Computed values

DFT (LDA) gives Pb2SnSe3 (space group Fmmm) (remark: doubtful: it includes the strain energy of another functional's geometry) a total energy with respect to the P2/m-ordered phase of -1.447 meV per atom.

rev-vdW-DF2 predicts that ordered Sc0.25In0.25Al0.5N (space group Cmmm, No. 65) (remark: doubtful: it includes the strain energy of another functional's geometry) has a total energy with respect to the P2/m-ordered phase of 121.8 meV per atom.